DFT results

formula	space group	method	ΔHf [eV atom⁻¹]
SrYAgTe3	Cmcm	r2SCAN meta-GGA	-1.4